DFT results

B3HoO6 (space group R-3) by r2SCAN+rVV10 → bulk modulus K 49 GPa
(301)-oriented Al2BeInN5Si surface (space group P1) by r²SCAN (remark: may be polar) → γ_surf 2.0 J m⁻²
LaN3Yb2 (space group P63/mmc) by r²SCAN → ρ 9.78 g/cm^3, decomposition energy ΔEd (compound minus competing phases) 51 meV/atom, crystal binding energy relative to isolated atoms 5.23 eV per atom, electronic DOS g(EF) 0.26 per eV per atom
MnO5ScTi (space group P21/c) by r2SCAN+U → volume per atom 12 Å3/atom
Bi2Sb2Se3 (space group R-3m) by r2SCAN+D4 → volume per atom 30 Å3/atom
Sr2FeWO6 (space group P21/c) by r2SCAN+U → G 53 GPa, Young's modulus 140 GPa
beta-B2O3 (space group Cmc21) by diffusion Monte Carlo on cohesion (with LDA's fixed nodes) → DMC cohesive energy 6.69 eV per atom [measured: B2O3 (phase not stated): cohesive energy 754.43 kcal/mol, or 6.5431 eV per atom (single crystal, atomization enthalpy at 298.15 K)]
Co2HfIn (space group Fm-3m), double counting: fixed, bands: pbesol, kelvin: 600 by PBEsol+DMFT at 600 K with a fixed double counting → share of the density of states projected onto magnetic ions at the poorer gap edge in dynamical mean-field theory (0 if there is no gap or a wide band sets it) 0.00 %
CoNi2Cu (space group Fm-3m) by r²SCAN → ρ 9.08 g/cm^3, decomposition energy ΔEd (compound minus competing phases) 99 meV/atom, crystal binding energy relative to isolated atoms 4.39 eV per atom, electronic DOS g(EF) 0.98 per eV per atom
Fe3GaSn2 (space group P6/mmm) by r²SCAN → formation energy per atom 0.0 eV per atom
(11-20)-oriented N2WZn surface (space group R3m) by r²SCAN → γ_surf 2.5 J m⁻²
IIn3Te4 (space group C2), light: sun, lifetime: 1, gap: G0W0, bands: semilocal by a photovoltaic cell's simulation (drift-diffusion, with G0W0's gap and AMSET on r2SCAN's bands) → solar cell efficiency 18.1 %, open-circuit voltage under solar illumination 1.00 V, short-circuit photocurrent normalised to incident solar power 222 mA/W, fill factor (FF) under sunlight 81 %